DFT results

When Al at the Σ3 (111)[1-10] symmetric tilt grain boundary in bcc W (substituting for W, 2.87 solute atoms per nm²) is calculated with PBEsol + Landauer transport (remark: the same calculation in r2SCAN missed its lab check on pure metals' clean boundaries; the functionals differ widely on the added resistance; may not be converged), the solute-induced increase in specific grain boundary resistance is 0.25 fΩ m², the RA is 1.66 fΩ m², the mean electron reflection probability is 60.7 % and the conductance per area from the Landauer formula is 0.3659 ×10¹⁵ S/m².
We ran r2SCAN + Landauer transport on Cl guest atoms at the symmetric (11-24)[1-100] tilt boundary of hcp Ru (substitutional at Ru site, 3.1 solute atoms/nm²) (remark: this method missed its lab check on pure metals' clean boundaries; may not be converged) and found that its solute-induced increase in specific grain boundary resistance is 0.136 fΩ m², its RA is 0.879 fΩ m², its mean electron reflection probability is 60.7 % and its conductance per area from the Landauer formula is 0.6914 ×10¹⁵ S/m².
When Mg at the coherent twin boundary of a Σ3 (111)[1-10] symmetric tilt bicrystal of fcc Ir (substitutional at Ir site, 1.3 solute atoms/nm²) is calculated with r2SCAN + Landauer transport (remark: this method missed its lab check on pure metals' clean boundaries; may not be converged), the solute-induced increase in specific grain boundary resistance is 0.114 fΩ m², the RA is 0.212 fΩ m², the mean electron reflection probability is 28.6 % and the conductance per area from the Landauer formula is 1.350 ×10¹⁵ S/m².
When Ag substituting for Si at the (011) twin boundary in MnP-type NiSi (3.01 solute atoms per nm²) is calculated with LAK + Landauer transport (remark: the same calculation in r2SCAN missed its lab check on pure metals' clean boundaries; the solute hardly binds there; the solute's site lies off the boundary plane; may not be converged), the solute-induced increase in specific grain boundary resistance is 0.77 fΩ m², the RA is 2.66 fΩ m², the mean electron reflection probability is 59.8 % and the conductance per area from the Landauer formula is 0.2250 ×10¹⁵ S/m².
We ran LDA + Landauer transport on Ni-site Mn in the Σ5 (210)/[001] symmetric tilt GB of NiAl with the CsCl structure (solute coverage 2.73 atoms/nm²) (remark: the same calculation in r2SCAN missed its lab check on pure metals' clean boundaries; what a magnetic solute adds depends strongly on the functional; may not be converged) and found that its solute-induced increase in specific grain boundary resistance is 0.258 fΩ m², its RA is 1.03 fΩ m², its mean electron reflection probability is 51.4 % and its conductance per area from the Landauer formula is 0.4981 ×10¹⁵ S/m².
When W at the Σ17 (410)[001] symmetric tilt grain boundary in fcc Cu (substituting for Cu, 1.26 solute atoms per nm²) is calculated with LAK + Landauer transport (remark: the same calculation in r2SCAN missed its lab check on pure metals' clean boundaries; may not be converged), the solute-induced increase in specific grain boundary resistance is 0.273 fΩ m², the RA is 0.406 fΩ m², the mean electron reflection probability is 31.5 % and the conductance per area from the Landauer formula is 0.7759 ×10¹⁵ S/m².
We ran r2SCAN + Landauer transport on the W impurity in a Σ5(001) twist boundary of FCC Rh (substitutional at Rh site, 1.38 solute atoms/nm²) (remark: this method missed its lab check on pure metals' clean boundaries; may not be converged) and found that its solute-induced increase in specific grain boundary resistance is 0.041 fΩ m², its RA is 0.439 fΩ m², its mean electron reflection probability is 51.1 % and its conductance per area from the Landauer formula is 1.164 ×10¹⁵ S/m².
When Zn at the Σ5 (310)[001] symmetric tilt grain boundary in bcc Mo (substitutional at Mo site, 3.19 solute atoms/nm²) is calculated with r2SCAN + Landauer transport (remark: this method missed its lab check on pure metals' clean boundaries; may not be converged), the solute-induced increase in specific grain boundary resistance is 0.264 fΩ m², the RA is 0.932 fΩ m², the mean electron reflection probability is 53.4 % and the conductance per area from the Landauer formula is 0.5724 ×10¹⁵ S/m².
We ran LAK + Landauer transport on Ta substituting for Cu at the Σ5 (310)[001] symmetric tilt grain boundary in θ-CuAl2 (solute coverage 1.1 atoms/nm²) (remark: the same calculation in r2SCAN missed its lab check on pure metals' clean boundaries; may include another fault beside the boundary; a lower, rearranged form isn't counted; may not be converged) and found that its solute-induced increase in specific grain boundary resistance is 0.287 fΩ m², its RA is 0.811 fΩ m², its mean electron reflection probability is 42.4 % and its conductance per area from the Landauer formula is 0.5233 ×10¹⁵ S/m².
We ran LAK + Landauer transport on Cu substituting for Al at the Σ11 (113)[1-10] symmetric tilt grain boundary in L12 Al3Sc (0.9 solute atoms per nm²) (remark: the same calculation in r2SCAN missed its lab check on pure metals' clean boundaries; the solute hardly binds there; the solute's site lies off the boundary plane; may not be converged) and found that its solute-induced increase in specific grain boundary resistance is 0.050 fΩ m², its RA is 1.82 fΩ m², its mean electron reflection probability is 51.0 % and its conductance per area from the Landauer formula is 0.2798 ×10¹⁵ S/m².